Li6Zn5O8 in Pmm2, No. 25; DFT-r2SCAN; average volume per atom 10.1 A^3/atom
Cs2CrGeCl6 in I4/mmm, No. 139; r2SCAN+U+rVV10; magnetic moment per atom 0.00 μ_B/atom